Relaxed structures from a DFT study of these cases:
- C on Si's site with added F near the interface of nitrided SiO2 on the polar faces of 4H-SiC
- C on Si's site near the interface of nitrided SiO2 on the polar faces of 4H-SiC

They can include metastable forms and reference structures, such as a clean host or a free molecule. Learned potentials proposed many of the starting structures, and made any amorphous part.

A periodic cell (C84FH3N13O62Si121, net moment 1 μB), relaxed in r2SCAN:
284
Lattice="11.0972 0 0 -0.4268 11.089 0 -0.4669 -0.38 26.8402" pbc="T T T"
C 7.987 0.692 0.536
C 2.024 2.049 0.712
C 3.281 7.278 0.697
C 0.205 7.938 0.688
C 10.127 2.929 0.799
C 6.337 6.506 0.756
N 5.002 1.368 0.921
C 1.213 5.048 0.867
N 8.372 8.776 0.886
N 5.402 9.557 0.866
N 2.446 10.24 0.942
N 10.541 10.96 0.898
N 7.092 3.599 0.971
N 4.19 4.275 0.972
N 9.248 5.813 1.006
Si 9.726 1.125 1.308
Si 6.679 1.892 1.346
Si 5.023 7.844 1.28
Si 1.99 8.541 1.335
Si 10.043 9.279 1.296
Si 7.101 9.998 1.25
Si 1.573 0.315 1.36
Si 3.754 2.578 1.361
Si 0.761 3.322 1.427
Si 8.774 4.125 1.431
Si 5.839 4.767 1.436
Si 2.941 5.505 1.429
Si 8.046 7.066 1.403
Si 4.136 10.748 1.36
Si -0.161 6.239 1.468
C 9.679 1.124 3.213
C 6.706 1.846 3.24
C 4.989 7.763 3.197
C 1.988 8.488 3.231
C 10.121 9.229 3.21
C 7.125 10.02 3.183
C 4.138 10.724 3.248
C 1.573 0.369 3.25
C 3.708 2.581 3.258
C 0.742 3.324 3.293
C 8.827 4.078 3.299
C 5.851 4.818 3.302
C 2.878 5.553 3.296
C -0.123 6.277 3.318
C 7.976 7.047 3.277
Si 8.833 10.477 3.845
Si 6.272 0.13 3.876
Si 3.283 0.86 3.891
Si 0.295 1.595 3.885
Si 8.401 2.343 3.888
Si 5.421 3.078 3.898
Si 2.449 3.818 3.914
Si 10.543 4.551 3.924
Si 7.552 5.318 3.921
Si 4.579 6.053 3.905
Si 1.588 6.777 3.909
Si 9.687 7.528 3.904
Si 6.696 8.288 3.857
Si 3.706 8.997 3.863
Si 0.717 9.729 3.873
C 6.269 0.128 5.78
C 3.284 0.863 5.786
C 0.294 1.598 5.778
C 8.403 2.343 5.782
C 5.423 3.082 5.788
C 2.442 3.822 5.798
C 10.544 4.559 5.804
C 7.551 5.315 5.802
C 4.575 6.053 5.792
C 1.584 6.781 5.799
C 9.685 7.527 5.791
C 6.691 8.273 5.766
C 3.707 8.994 5.771
C 0.722 9.727 5.772
C 8.831 10.471 5.753
Si 1.576 0.361 6.397
Si 9.681 1.103 6.39
Si 6.698 1.85 6.415
Si 3.719 2.588 6.416
Si 0.73 3.325 6.412
Si 8.827 4.076 6.406
Si 5.845 4.812 6.419
Si 2.871 5.551 6.414
Si -0.131 6.295 6.411
Si 7.976 7.041 6.414
Si 4.991 7.774 6.412
Si 2.004 8.505 6.42
Si 10.113 9.248 6.408
Si 7.123 9.989 6.402
Si 4.134 10.72 6.41
C 1.576 0.357 8.279
C 9.677 1.101 8.269
C 6.693 1.854 8.307
C 3.72 2.59 8.3
C 0.729 3.328 8.296
C 8.82 4.083 8.28
C 5.839 4.808 8.307
C 2.872 5.548 8.294
C -0.134 6.303 8.29
C 7.981 7.038 8.307
C 4.991 7.767 8.303
C 2.003 8.503 8.32
C 10.116 9.253 8.303
C 7.119 9.987 8.298
C 4.129 10.718 8.31
Si -0.129 -0.107 8.923
Si 7.974 0.623 8.93
Si 4.984 1.353 8.948
Si 2.02 2.066 8.902
Si 10.084 2.833 8.868
Si 7.123 3.584 8.935
Si 1.159 5.087 8.898
Si 9.268 5.799 8.933
Si 6.274 6.533 8.931
Si 3.287 7.265 8.945
Si 8.408 8.768 8.937
Si 5.41 9.488 8.941
Si 4.136 4.312 8.955
Si 0.292 8.017 8.954
Si 2.419 10.229 8.958
C 10.072 2.838 10.719
C -0.137 -0.085 10.818
C 7.968 0.631 10.827
C 2.016 2.049 10.772
C 7.13 3.588 10.831
C 1.161 5.101 10.764
C 9.28 5.801 10.838
C 6.288 6.525 10.819
C 3.289 7.248 10.844
C 8.415 8.783 10.835
C 5.398 9.477 10.841
C 4.971 1.349 10.85
C 4.137 4.306 10.872
C 0.286 8.023 10.871
C 2.403 10.226 10.878
Si 0.715 3.33 11.17
Si 9.681 1.151 11.436
Si 6.679 1.866 11.446
Si 8.856 4.067 11.442
Si 7.997 7.048 11.426
Si 7.102 9.997 11.445
Si 1.538 0.366 11.528
Si 3.674 2.573 11.485
Si 5.861 4.81 11.479
Si 2.842 5.528 11.502
Si -0.113 6.285 11.507
Si 5.002 7.728 11.459
Si 2.004 8.486 11.486
Si 10.128 9.305 11.467
Si 4.116 10.708 11.487
C 0.703 3.34 12.897
C 9.667 1.202 13.337
C 6.649 1.883 13.315
C 8.036 7.081 13.284
C 5.033 7.673 13.342
C 2.178 8.322 13.329
C 7.066 10.013 13.329
C 3.619 2.544 13.399
C 8.887 4.068 13.364
C 5.902 4.814 13.397
C 10.145 9.427 13.369
C 4.095 10.683 13.4
C 2.828 5.48 13.451
C -0.11 6.29 13.485
C 1.406 0.326 13.552
Si 0.286 1.869 13.929
Si 8.362 2.384 13.935
Si 2.182 3.72 13.917
Si -0.394 4.413 13.924
Si 7.67 5.354 13.928
Si 6.719 8.254 13.947
Si 8.73 10.593 13.937
Si 6.215 0.166 13.96
Si 5.379 3.108 13.997
Si 4.565 5.95 14.046
Si 9.709 7.658 13.952
Si 3.8 8.916 13.957
Si 3.223 0.8 14.08
Si 1.601 6.755 14.127
C 0.107 10.223 14.216
C 0.682 3.325 15.225
H 6.706 8.236 15.425
O 7.974 5.497 15.543
N 0.007 10.155 15.49
O 8.343 2.214 15.576
N 9.445 7.881 15.642
O 3.945 8.607 15.569
O 8.447 10.747 15.569
N 6.255 0.423 15.7
O 3.594 0.967 15.682
O 4.553 5.69 15.697
N 5.34 3.111 15.757
N 1.728 6.936 15.894
Si 7.866 0.781 16.21
Si 5.022 1.474 16.307
H 0.661 3.31 16.313
Si 8.963 6.433 16.419
Si 2.695 8.261 16.518
Si 10.307 9.054 16.579
F 2.041 9.698 16.591
Si 5.004 4.508 16.741
O 10.39 5.673 16.71
Si 0.601 6.544 17.173
O 0.159 8.079 17.538
O 6.116 5.209 17.71
O 8.195 6.851 17.747
O 7.881 0.895 17.788
O 3.918 3.94 17.85
O 9.529 9.733 17.846
O 4.955 1.538 17.928
O 3.04 7.972 18.058
Si 6.864 6.385 18.527
O 1.086 5.88 18.588
O 0.397 0.508 18.719
O 5.949 7.708 18.738
Si 4.016 2.59 18.762
O 2.567 1.907 18.924
O 2.207 10.293 19.232
Si 9.997 10.477 19.203
Si 7.654 0.462 19.317
Si 2.645 8.75 19.438
O 6.124 10.355 19.419
Si 1.831 0.595 19.467
O 9.094 -0.01 19.846
Si 5.626 8.853 19.84
O 7.444 5.827 19.92
O 7.384 1.823 20.145
Si 0.671 6.455 20.07
O 4.614 2.836 20.233
O 10.128 6.318 20.153
O 1.486 7.877 20.176
O 4.055 8.831 20.226
O -0.413 9.766 20.536
Si 8.797 5.587 20.773
O 8.931 3.96 20.912
O 1.527 0.726 21.069
O 6.398 8.41 21.183
Si 7.913 2.771 21.363
O 1.172 5.653 21.391
Si 5.127 2.637 21.75
Si 0.225 10.634 21.78
O 6.535 3.428 21.933
O 5.45 1.094 22.148
O 8.545 6.223 22.225
O 7.659 10.438 22.171
O 8.646 1.877 22.503
Si 6.68 9.219 22.54
O 10.575 0.13 22.708
O 3.973 3.117 22.759
O 1.232 9.864 22.799
Si 9.019 0.376 22.987
Si 1.281 5.775 22.999
O 5.335 9.813 23.199
O 2.34 6.909 23.447
Si 5.287 0.23 23.507
O 1.816 4.363 23.546
Si 7.72 6.644 23.527
O 7.366 8.21 23.561
O 6.378 5.748 23.659
O -0.113 6.124 23.729
O 3.721 0.194 23.831
Si 3.174 3.663 24.04
Si 2.027 10.342 24.137
O 8.676 0.049 24.558
O 4.574 7.33 24.713
O 6.153 0.838 24.759
O 4.186 4.691 24.773
Si 5.283 5.873 24.83
O 8.624 6.492 24.835
Si 2.975 7.519 24.795
O 2.553 9.052 24.932
O 1.511 0.129 25.107
O 2.645 2.532 25.07
Si 10.125 6.037 25.1
O -0.061 2.142 25.206
O 8.258 2.378 25.353
Si 7.614 0.862 25.497
O 10.002 4.455 25.465
Si 1.421 1.643 25.675
Si 9.732 2.901 25.822
O 2.511 6.692 26.122
O -0.29 7.138 26.117
O 6.122 5.855 26.205
H 0.793 4.674 26.617

A periodic cell (C84FH3N13O62Si121, net moment 1 μB), relaxed in r2SCAN:
284
Lattice="11.0972 0 0 -0.4268 11.089 0 -0.4669 -0.38 26.8402" pbc="T T T"
C 7.989 0.681 0.552
C 2.033 2.04 0.713
C 3.291 7.27 0.702
C 0.211 7.924 0.692
C 10.133 2.92 0.803
C 6.345 6.491 0.762
N 5.009 1.354 0.934
C 1.22 5.036 0.871
N 8.379 8.762 0.896
N 5.41 9.542 0.876
N 2.454 10.226 0.948
N 10.547 10.948 0.904
N 7.099 3.584 0.984
N 4.199 4.261 0.981
N 9.253 5.8 1.016
Si 9.733 1.114 1.314
Si 5.032 7.829 1.288
Si 1.997 8.527 1.341
Si 10.05 9.265 1.304
Si 7.108 9.984 1.262
Si 1.581 0.303 1.362
Si 6.685 1.879 1.362
Si 3.762 2.566 1.37
Si 0.769 3.31 1.432
Si 8.781 4.112 1.443
Si 5.847 4.753 1.446
Si 2.949 5.492 1.432
Si 8.053 7.051 1.413
Si 4.143 10.734 1.369
Si -0.155 6.225 1.473
C 9.688 1.109 3.221
C 4.999 7.745 3.207
C 1.996 8.471 3.239
C 10.13 9.213 3.219
C 7.134 10.003 3.193
C 1.583 0.355 3.254
C 6.714 1.832 3.254
C 3.716 2.567 3.268
C 0.751 3.309 3.301
C 8.837 4.062 3.311
C 5.86 4.802 3.315
C 2.887 5.537 3.303
C -0.114 6.26 3.326
C 7.985 7.029 3.289
C 4.147 10.708 3.257
Si 6.282 0.114 3.885
Si 3.291 0.845 3.898
Si 0.305 1.58 3.893
Si 8.412 2.327 3.9
Si 5.429 3.063 3.911
Si 2.457 3.803 3.925
Si 10.553 4.533 3.935
Si 7.562 5.301 3.935
Si 4.586 6.035 3.918
Si 1.596 6.758 3.917
Si 9.697 7.509 3.915
Si 6.705 8.27 3.867
Si 3.716 8.98 3.869
Si 0.727 9.715 3.879
Si 8.843 10.462 3.853
C 6.284 0.11 5.787
C 3.296 0.846 5.794
C 0.305 1.58 5.788
C 8.416 2.323 5.795
C 5.432 3.064 5.802
C 2.45 3.805 5.813
C 10.555 4.536 5.817
C 7.564 5.292 5.819
C 4.581 6.031 5.81
C 1.593 6.759 5.809
C 9.698 7.503 5.804
C 6.701 8.251 5.777
C 3.719 8.976 5.776
C 0.734 9.711 5.778
C 8.843 10.454 5.762
Si 1.588 0.346 6.407
Si 9.695 1.085 6.406
Si 6.71 1.832 6.424
Si 3.727 2.57 6.429
Si 0.741 3.303 6.429
Si 8.841 4.051 6.425
Si 5.856 4.793 6.434
Si 2.875 5.531 6.438
Si -0.118 6.267 6.428
Si 7.986 7.02 6.427
Si 4.999 7.754 6.423
Si 2.014 8.485 6.418
Si 10.124 9.228 6.41
Si 7.136 9.968 6.408
Si 4.149 10.702 6.413
C 1.593 0.341 8.29
C 9.696 1.081 8.291
C 6.709 1.836 8.314
C 3.727 2.572 8.315
C 0.742 3.298 8.316
C 8.841 4.053 8.304
C 5.854 4.789 8.325
C 2.872 5.527 8.328
C -0.119 6.264 8.313
C 7.989 7.015 8.322
C 4.996 7.747 8.315
C 2.012 8.482 8.31
C 10.128 9.227 8.3
C 7.136 9.961 8.302
C 4.151 10.701 8.309
Si 7.986 0.597 8.932
Si 5 1.341 8.948
Si 2.029 2.051 8.935
Si 10.113 2.81 8.913
Si 1.162 5.033 8.948
Si 9.274 5.772 8.948
Si 0.302 7.989 8.942
Si 8.426 8.744 8.945
Si 5.428 9.466 8.945
Si 2.442 10.203 8.94
Si -0.536 10.949 8.927
Si 7.142 3.564 8.953
Si 4.151 4.294 8.968
Si 6.277 6.517 8.951
Si 3.288 7.255 8.96
C -0.102 -0.136 10.818
C 7.979 0.597 10.82
C 4.995 1.346 10.845
C 2.036 2.026 10.823
C 10.108 2.802 10.783
C 1.159 5.019 10.842
C 9.277 5.771 10.848
C 6.278 6.518 10.846
C 0.293 7.981 10.837
C 8.437 8.752 10.847
C 5.424 9.456 10.844
C 2.445 10.19 10.835
C 7.155 3.571 10.854
C 4.154 4.296 10.876
C 3.273 7.254 10.867
Si 9.694 1.084 11.418
Si 0.731 3.251 11.357
Si 7.995 7.022 11.441
Si 1.601 0.301 11.499
Si 6.707 1.845 11.451
Si 3.706 2.571 11.5
Si 8.882 4.042 11.482
Si 5.875 4.795 11.495
Si 2.859 5.525 11.494
Si -0.117 6.254 11.495
Si 4.985 7.728 11.491
Si 1.974 8.486 11.485
Si 10.159 9.251 11.476
Si 7.129 9.964 11.456
Si 4.152 10.703 11.454
C 0.731 3.141 13.162
C 9.685 1.081 13.287
C 6.702 1.86 13.319
C 8.012 7.052 13.298
C 7.133 9.962 13.342
C 4.156 10.701 13.337
C 3.676 2.576 13.42
C 8.933 4.041 13.422
C 5.912 4.811 13.41
C 2.844 5.537 13.385
C -0.119 6.251 13.418
C 4.946 7.714 13.405
C 1.858 8.571 13.387
C 10.297 9.309 13.402
C 1.568 0.129 13.478
Si 0.299 1.469 13.895
Si 8.429 2.326 13.932
Si 9.714 7.588 13.936
Si 3.656 8.997 13.903
Si 8.839 10.488 13.948
Si 6.274 0.134 13.954
Si 3.301 0.803 14.026
Si 5.436 3.094 14.013
Si 2.287 3.808 13.963
Si -0.334 4.443 14
Si 7.674 5.327 13.953
Si 4.555 5.959 14.05
Si 6.689 8.239 13.971
C 0.723 9.645 13.971
Si 1.562 6.761 14.073
C 1.033 4.144 15.359
F 0.242 1.524 15.496
H 6.685 8.224 15.451
O 3.517 8.978 15.523
N 0.72 9.471 15.513
O 3.628 0.919 15.645
O 8.406 2.155 15.565
O 7.936 5.511 15.565
N 9.466 7.853 15.626
O 8.539 10.698 15.572
N 6.298 0.388 15.698
O 4.538 5.656 15.688
N 5.378 3.078 15.774
N 1.654 6.878 15.833
Si 7.927 0.725 16.195
Si 2.103 8.551 16.193
Si 5.042 1.434 16.308
H 0.945 3.748 16.366
Si 8.94 6.435 16.444
Si -0.605 8.906 16.544
Si 5.021 4.49 16.736
O 10.299 5.576 16.758
Si 0.605 6.356 17.13
O 0.072 7.84 17.59
O 6.141 5.19 17.693
O 8.155 6.919 17.741
O 2.488 8.704 17.737
O 9.901 9.864 17.714
O 7.905 0.86 17.771
O 4.857 1.497 17.923
O 3.942 3.944 17.855
Si 6.848 6.383 18.52
O 1.151 5.772 18.565
O 5.88 7.665 18.717
Si 4.002 2.605 18.779
O 0.235 0.794 18.91
O 2.495 2.099 19.05
Si 10.035 10.533 19.178
Si 7.621 0.354 19.27
Si 2.406 8.981 19.311
O 5.993 10.349 19.318
O 2.051 10.552 19.445
Si 1.681 0.86 19.645
Si 5.474 8.856 19.738
O 8.553 10.731 19.726
O 7.449 5.817 19.903
O 3.881 8.822 19.937
Si 0.674 6.454 19.994
O 1.387 7.928 20.023
O 7.468 1.703 20.144
O 10.135 6.255 20.089
O 4.685 2.797 20.223
O -0.361 9.865 20.525
Si 8.814 5.526 20.724
O 8.952 3.896 20.833
O 1.367 0.939 21.249
O 6.137 8.469 21.154
Si 7.966 2.7 21.331
O 1.201 5.743 21.359
Si 5.174 2.604 21.747
Si 0.201 10.687 21.832
O 6.596 3.369 21.906
O 7.564 10.437 22.137
O 5.475 1.06 22.164
O 8.572 6.118 22.2
O 8.706 1.83 22.488
Si 6.583 9.211 22.501
O 10.503 -0.036 22.8
O 4.032 3.107 22.76
O 1.275 9.91 22.773
Si 8.958 0.308 22.996
Si 1.309 5.798 22.968
O 5.319 9.81 23.304
O 2.36 6.926 23.449
O 7.351 8.158 23.41
O 1.86 4.371 23.46
Si 7.735 6.604 23.471
Si 5.283 0.243 23.55
O 6.396 5.708 23.663
O -0.081 6.107 23.728
O 3.716 0.24 23.854
Si 3.192 3.664 24.013
Si 2.04 10.36 24.138
O 8.586 -0.005 24.559
O 4.599 7.321 24.716
O 6.12 0.885 24.803
O 4.188 4.691 24.771
Si 5.3 5.859 24.831
O 8.647 6.53 24.785
Si 3.001 7.529 24.796
O 2.583 9.066 24.918
O 1.51 0.13 25.11
O 2.631 2.553 25.051
Si 10.133 6.038 25.084
O -0.056 2.148 25.209
O 8.27 2.353 25.354
Si 7.59 0.857 25.519
O 9.979 4.458 25.462
Si 1.426 1.649 25.672
Si 9.734 2.899 25.824
O 2.524 6.707 26.123
O -0.288 7.126 26.12
O 6.134 5.837 26.211
H 0.795 4.663 26.62

A periodic cell (C84FH3N13O62Si121, charge -1), relaxed in r2SCAN:
284
Lattice="11.0972 0 0 -0.4268 11.089 0 -0.4669 -0.38 26.8402" pbc="T T T"
C 7.986 0.696 0.534
C 2.029 2.055 0.7
C 6.34 6.513 0.747
C 3.285 7.284 0.686
C 0.209 7.945 0.678
C 10.129 2.933 0.787
N 5.005 1.376 0.914
C 1.215 5.056 0.856
N 8.374 8.784 0.879
N 5.405 9.564 0.859
N 2.45 10.248 0.933
N 10.544 10.968 0.889
N 7.094 3.607 0.961
N 4.192 4.284 0.964
N 9.25 5.823 0.997
Si 7.103 10.005 1.25
Si 9.728 1.131 1.302
Si 6.681 1.9 1.342
Si 5.026 7.851 1.274
Si 1.994 8.549 1.324
Si 10.046 9.286 1.289
Si 1.577 0.323 1.354
Si 3.757 2.587 1.355
Si 0.764 3.328 1.415
Si 8.776 4.133 1.422
Si 5.841 4.776 1.429
Si 2.943 5.513 1.422
Si 8.048 7.074 1.398
Si 4.139 10.757 1.355
Si -0.159 6.248 1.46
C 1.577 0.379 3.241
C 9.682 1.133 3.204
C 6.709 1.857 3.232
C 3.711 2.592 3.249
C 4.991 7.774 3.19
C 1.991 8.498 3.22
C 10.124 9.239 3.201
C 7.127 10.029 3.178
C 4.141 10.735 3.241
C 0.745 3.334 3.281
C 8.829 4.088 3.288
C 5.854 4.83 3.293
C 2.881 5.565 3.287
C -0.121 6.289 3.308
C 7.978 7.058 3.271
Si 8.835 10.488 3.841
Si 6.275 0.141 3.874
Si 3.286 0.871 3.886
Si 0.298 1.606 3.878
Si 8.405 2.354 3.883
Si 5.425 3.091 3.893
Si 2.452 3.83 3.907
Si 10.545 4.562 3.914
Si 7.555 5.33 3.916
Si 4.581 6.065 3.901
Si 1.589 6.788 3.903
Si 9.687 7.54 3.9
Si 6.697 8.298 3.857
Si 3.708 9.008 3.859
Si 0.72 9.74 3.867
C 8.833 10.484 5.745
C 6.274 0.142 5.774
C 3.288 0.878 5.777
C 0.297 1.612 5.766
C 8.409 2.355 5.774
C 5.431 3.098 5.778
C 2.445 3.84 5.788
C 10.544 4.573 5.789
C 7.554 5.329 5.795
C 4.577 6.069 5.786
C 1.584 6.796 5.789
C 9.684 7.542 5.784
C 6.69 8.286 5.764
C 3.708 9.009 5.764
C 0.724 9.741 5.762
Si 1.579 0.376 6.394
Si 9.688 1.114 6.389
Si 6.704 1.864 6.412
Si 3.726 2.607 6.406
Si 0.732 3.341 6.401
Si 8.83 4.089 6.402
Si 5.849 4.829 6.418
Si 2.872 5.57 6.413
Si -0.133 6.308 6.404
Si 7.975 7.055 6.417
Si 4.989 7.79 6.417
Si 2.004 8.519 6.417
Si 10.114 9.264 6.405
Si 7.126 10.003 6.404
Si 4.138 10.735 6.41
C 1.582 0.377 8.267
C 9.687 1.111 8.264
C 6.703 1.87 8.297
C 3.731 2.616 8.277
C 0.73 3.348 8.274
C 8.823 4.096 8.271
C 5.843 4.832 8.303
C 2.872 5.577 8.29
C -0.14 6.316 8.275
C 7.975 7.054 8.309
C 4.983 7.788 8.308
C 2 8.524 8.31
C 10.116 9.269 8.294
C 7.125 10.001 8.296
C 4.136 10.736 8.303
Si -0.115 -0.096 8.935
Si 7.984 0.637 8.932
Si 4.991 1.377 8.937
Si 2.031 2.094 8.882
Si 10.091 2.845 8.862
Si 7.125 3.602 8.934
Si 4.138 4.34 8.948
Si 1.157 5.106 8.887
Si 9.263 5.812 8.932
Si 6.262 6.559 8.946
Si 0.287 8.028 8.941
Si 8.414 8.782 8.943
Si 5.417 9.506 8.95
Si 3.274 7.297 8.966
Si 2.423 10.249 8.957
C 2.041 2.091 10.725
C 10.083 2.843 10.707
C 1.158 5.124 10.743
C -0.104 -0.089 10.831
C 7.986 0.642 10.824
C 4.985 1.381 10.826
C 7.13 3.609 10.825
C 9.263 5.808 10.833
C 6.257 6.563 10.838
C 0.272 8.017 10.836
C 8.424 8.787 10.842
C 5.414 9.498 10.847
C 4.137 4.351 10.851
C 3.254 7.3 10.881
C 2.414 10.247 10.858
Si 0.733 3.347 11.148
Si 9.715 1.145 11.433
Si 6.694 1.88 11.44
Si 8.861 4.066 11.438
Si 7.976 7.054 11.436
Si 1.592 0.421 11.547
Si 3.692 2.619 11.464
Si 5.854 4.836 11.48
Si 2.831 5.562 11.501
Si -0.127 6.282 11.498
Si 4.963 7.774 11.508
Si 1.942 8.534 11.504
Si 10.148 9.286 11.475
Si 7.126 10.007 11.459
Si 4.129 10.739 11.465
C 0.726 3.361 12.867
C 9.742 1.17 13.325
C 6.684 1.887 13.305
C 7.964 7.056 13.296
C 7.153 10.005 13.343
C 4.131 10.727 13.344
C 1.611 0.492 13.42
C 3.697 2.644 13.365
C 8.894 4.045 13.351
C 5.894 4.849 13.392
C 2.808 5.533 13.434
C 4.905 7.757 13.428
C 1.803 8.546 13.407
C 10.244 9.265 13.399
C -0.142 6.246 13.461
Si 6.263 0.156 13.938
Si 0.402 1.83 13.867
Si 8.414 2.348 13.92
Si 2.207 3.753 13.886
Si -0.377 4.38 13.905
Si 7.651 5.32 13.925
Si 9.648 7.545 13.946
Si 3.296 0.901 13.985
Si 5.418 3.139 13.983
Si 6.666 8.276 13.975
Si 3.589 9.039 13.965
Si 8.883 10.549 13.95
Si 4.531 5.981 14.066
Si 1.554 6.758 14.141
C 0.568 9.295 14.067
C 0.736 3.303 15.186
N 0.558 9.214 15.413
O 7.958 5.407 15.544
H 6.677 8.261 15.455
O 3.661 1.009 15.603
O 8.403 2.18 15.562
N 9.388 7.755 15.648
O 3.467 9.03 15.576
O 8.588 10.734 15.579
N 6.322 0.399 15.68
N 5.403 3.106 15.745
O 4.557 5.672 15.703
N 1.686 6.886 15.875
Si 7.94 0.741 16.186
Si 5.076 1.461 16.272
H 0.729 3.278 16.275
Si 8.991 6.286 16.428
Si 2.123 8.697 16.448
Si 10.384 8.8 16.567
Si 5.013 4.481 16.729
O 10.412 5.516 16.693
Si 0.673 6.356 17.147
F 1.806 10.194 17.096
O 0.109 7.84 17.619
O 6.125 5.147 17.724
O 9.734 9.721 17.74
O 7.928 0.848 17.769
O 3.924 3.894 17.83
O 8.271 6.691 17.789
O 4.97 1.503 17.897
O 2.74 8.173 17.906
Si 6.899 6.305 18.531
O 1.132 5.714 18.593
Si 4.046 2.552 18.746
O 6.029 7.662 18.677
O 0.409 0.538 18.786
O 2.601 1.891 19
Si 10.061 10.425 19.164
Si 7.667 0.362 19.277
Si 2.573 8.74 19.401
O 6.081 10.308 19.36
Si 1.823 0.621 19.58
O 2.214 10.314 19.58
O 9.073 -0.234 19.765
Si 5.608 8.789 19.759
O 7.433 5.765 19.955
Si 0.69 6.364 20.036
O 7.458 1.71 20.15
O 10.143 6.228 20.132
O 4.041 8.659 20.086
O 4.688 2.813 20.205
O 1.468 7.794 20.158
O -0.37 9.739 20.524
Si 8.815 5.512 20.76
O 8.959 3.885 20.887
O 6.351 8.39 21.138
O 1.408 0.814 21.16
Si 7.96 2.687 21.35
O 1.177 5.587 21.387
Si 5.159 2.599 21.729
Si 0.218 10.606 21.791
O 6.587 3.347 21.929
O 5.443 1.049 22.133
O 8.579 6.138 22.225
O 7.602 10.428 22.155
O 8.708 1.82 22.505
Si 6.644 9.183 22.495
O 4.01 3.105 22.739
O 10.542 -0.032 22.759
O 1.266 9.851 22.783
Si 9.003 0.304 22.996
Si 1.294 5.744 22.983
O 5.314 9.77 23.2
O 2.347 6.888 23.431
Si 5.287 0.197 23.498
O 1.842 4.342 23.548
Si 7.738 6.608 23.496
O 7.366 8.17 23.487
O 6.398 5.71 23.655
O -0.092 6.098 23.73
O 3.729 0.183 23.847
Si 3.203 3.637 24.023
Si 2.034 10.328 24.131
O 8.651 -0.006 24.568
O 6.154 0.819 24.746
O 4.582 7.306 24.684
O 4.211 4.662 24.769
Si 5.297 5.854 24.818
O 8.638 6.507 24.816
Si 2.983 7.501 24.775
O 2.559 9.033 24.925
O 1.513 0.115 25.1
O 2.667 2.506 25.053
Si 10.132 6.031 25.09
O -0.049 2.142 25.196
O 8.27 2.349 25.335
Si 7.609 0.841 25.494
O 9.987 4.449 25.456
Si 1.432 1.634 25.661
Si 9.736 2.891 25.808
O 2.527 6.68 26.11
O -0.284 7.134 26.108
O 6.131 5.862 26.197
H 0.796 4.683 26.607
